Simulation summary

Crystal, Symmetry, System, Functional, Result, experiment
InGa4PSb4, I-4, on the lattice of InAl4PSb4, SCAN+rVV10, calculated minimum direct energy gap 0.157 eV, -
Ru5CoNi2, I4/mmm, -, OFR2, magnetic moment 0.23 μ_B/atom, -
PbS, Amm2, +1% biaxial strain in the (001) plane, HSE06 hybrid DFT, calculated electronic band gap 0.77 eV, "unstrained PbS (NaCl type, Fm-3m): band gap = 0.42 eV (300 K, direct)"
Rh2MnIn, P4/mmm, -, DFT (PBEsol), bulk modulus B0 187 GPa, -
AlBPSb, Pm, -3% biaxial strain in the (001) plane, SCAN, DOS within ~0.2 eV of EF 0.168 states/eV per atom; ΔE vs. the undeformed cell 16.29 meV/atom; average in-plane stress (tensile positive) -4.311 GPa, -
LaAgSeSO8, P3m1, -, GW (G0W0 from r2SCAN), calculated minimum direct energy gap 6.016 eV, -
Na3SbSe4, I-43m, on the lattice of Na3SbS4, DFT (PBEsol), frequency of the lowest Γ-point optical mode (negative values denote imaginary frequencies) 66.80 cm^-1; Δn (ne − no) 0.000, -
BaLa4Y4, I4/mmm, -, vdW-DF3-opt2, DOS within ~0.2 eV of EF 1.525 states/eV per atom, -